Simulation summary

DFT-r2SCAN run on Hf3AlN in Cmcm, evaluated at temperature T = 300 K finished: frequency at 50% cumulative lattice thermal conductivity = 85 cm^-1, frequency at 90% cumulative lattice thermal conductivity = 134 cm^-1
DFT-r2SCAN run on Zr3GeO8 in I-42m finished: percent change in lattice parameter a per 1% change in volume = 0.28, percent change in lattice parameter c per 1% change in volume = 0.45
r2SCAN + SOC run on ordered Ga0.5Al0.5Sb0.5As0.5 in R3m, electrons as charge carriers (remark: The undoped crystal's own electrons and holes change the coefficient by 10 μV/K or more up to 10¹⁹ per cm³ at 300 K, up to 10¹⁹ at 600 K and up to 10¹⁹ at 900 K, and the second set's often at heavier doping and lower temperature too. Those values hang on the gap, and on giving electrons and holes the same relaxation time. r2SCAN usually makes a gap too narrow. HSE06 gives these bands a gap of 0.04 eV; Its coefficient falls faster with doping than any band allows, so the sums have failed) finished: thermopower at 900 K for a doping level of 1e+18 cm⁻³ = -41 μV K⁻¹, thermopower at 900 K for a doping level of 1e+19 cm⁻³ = -67 μV K⁻¹, thermopower at 900 K for a doping level of 1e+20 cm⁻³ = -85 μV K⁻¹
DFT-r2SCAN run on shandite-type Co3In2S2 finished: root-mean-square displacement of Co along one axis at 298 K = 0.076 Å, root-mean-square displacement of In along one axis at 298 K = 0.105 Å, root-mean-square displacement of S along one axis at 298 K = 0.078 Å
DFT-r2SCAN run on Ca4Ti3O10 in I4/mmm finished: atomic volume = 11.8 Å3/atom
DFT-r2SCAN run on HoCo3B2 in P6/mmm finished: average phonon frequency of the Ho atoms = 118 cm^-1, average phonon frequency of the Co atoms = 240 cm^-1, average phonon frequency of the B atoms = 511 cm^-1
HSE06 + SOC run on Ba4InNbO8 in Cmmm, electrons as charge carriers finished: thermopower at 900 K for a doping level of 1e+18 cm⁻³ = -715 μV K⁻¹, thermopower at 900 K for a doping level of 1e+19 cm⁻³ = -517 μV K⁻¹, thermopower at 900 K for a doping level of 1e+20 cm⁻³ = -323 μV K⁻¹, thermopower at 900 K for a doping level of 1e+21 cm⁻³ = -154 μV K⁻¹
r2SCAN and r2SCAN+rVV10 run on TlHoS2 in R-3m finished: ion-clamped dielectric constant = 6.69, phonon contribution to the static permittivity = 15.2, index of refraction = 2.59, birefringence = 0.123, below-bandgap Fresnel reflectance = 0.196, electronic part of the polarisability (αel) = 15.9 Å³ per formula unit
DFT-r2SCAN run on Li2W2O7 in P-1 finished: highest phonon frequency ω_max = 999 cm^-1, highest longitudinal-optic mode frequency at the Brillouin zone centre = 998 cm^-1, average phonon frequency = 406 cm^-1, Debye temperature from the mean phonon frequency = 780 K, largest frequency gap in the phonon band structure = 43 cm^-1, ZPE = 75.6 meV/atom
r2SCAN + SOC run on BaCu3InS4 in Ama2, positive charge carriers (holes) (remark: The undoped crystal's own electrons and holes change the coefficient by 10 μV/K or more up to 10¹⁸ per cm³ at 900 K, and the second set's often at heavier doping and lower temperature too. Those values hang on the gap, and on giving electrons and holes the same relaxation time. r2SCAN usually makes a gap too narrow. HSE06 gives these bands a gap of 2.03 eV) finished: thermopower at 900 K for a doping level of 1e+18 cm⁻³ = 687 μV K⁻¹, thermopower at 900 K for a doping level of 1e+19 cm⁻³ = 528 μV K⁻¹, thermopower at 900 K for a doping level of 1e+20 cm⁻³ = 331 μV K⁻¹, thermopower at 900 K for a doping level of 1e+21 cm⁻³ = 137 μV K⁻¹
DFT-r2SCAN run on Ba4OF6 in P42/nmc finished: mass-specific isochoric heat capacity at 298 K = 0.375 J/g·K
r2SCAN + SOC run on Cu2BeGeTe4 in I-4, electrons (remark: The undoped crystal's own electrons and holes change the coefficient by 10 μV/K or more up to 10¹⁹ per cm³ at 300 K, up to 10¹⁹ at 600 K and up to 10²⁰ at 900 K, and the second set's often at heavier doping and lower temperature too. Those values hang on the gap, and on giving electrons and holes the same relaxation time. r2SCAN usually makes a gap too narrow. HSE06 gives these bands a gap of 0.52 eV) finished: maximum power factor per unit relaxation time (PF/τ) at 300 K = 4.2 ×10¹⁰ W/(m K² s), maximum power factor per unit relaxation time (PF/τ) at 600 K = 15 ×10¹⁰ W/(m K² s), maximum power factor per unit relaxation time (PF/τ) at 900 K = 26 ×10¹⁰ W/(m K² s)
DFT-r2SCAN run on CuSO4 in C2/c, at 600 K finished: median vg of heat-carrying phonons along the direction of lowest κ = 1.5 km s⁻¹, median relaxation time of heat-carrying phonons along the lowest-κ direction = 4.3 ps
HSE06 + SOC run on ordered GaSb0.125As0.875 in F-43m, electrons as charge carriers finished: thermopower at 600 K for a doping level of 1e+18 cm⁻³ = -241 μV K⁻¹, thermopower at 600 K for a doping level of 1e+19 cm⁻³ = -96 μV K⁻¹
r2SCAN + SOC run on beta-NaFeO2-type MgSiN2, positive charge carriers (holes) finished: thermopower at 900 K for a doping level of 1e+18 cm⁻³ = 789 μV K⁻¹, thermopower at 900 K for a doping level of 1e+19 cm⁻³ = 591 μV K⁻¹, thermopower at 900 K for a doping level of 1e+20 cm⁻³ = 394 μV K⁻¹, thermopower at 900 K for a doping level of 1e+21 cm⁻³ = 202 μV K⁻¹
DFT-r2SCAN run on SrY2S4 in Pnma, evaluated at temperature T = 300 K finished: frequency at 50% cumulative lattice thermal conductivity = 51 cm^-1, frequency at 90% cumulative lattice thermal conductivity = 134 cm^-1